First-principles data

Formula  Case  Functional  Remark  ΔQ relative to Ru self-diffusion (ΔE$_{m}$ − E$_{b}$, vacancy mechanism, E$_{b}$ > 0 for attraction) [eV]
Zn on Ru's site in amorphous Ru80P20  mean over sites  DFT-r2SCAN  this method missed its lab check; a learned potential made the glass; sites were chosen for an easy hop of the host's atom  -0.88
substitutional Zr on the Ru site in amorphous Ru$_{50}$Zr$_{50}$  average over sites  DFT-r2SCAN  this method missed its lab check; a learned potential made the glass; only 1 site gave a value; sites were chosen for an easy hop of the host's atom  -0.17
substitutional Ge on the Ru site in amorphous Ru$_{37}$Ta$_{37}$N$_{26}$  average over sites  DFT-r2SCAN  not checked against measurements; a learned potential made the glass; some hops end in hardly any well; some hops differ from the host atom's; only 1 site gave a value; sites were chosen for an easy hop of the host's atom  -0.60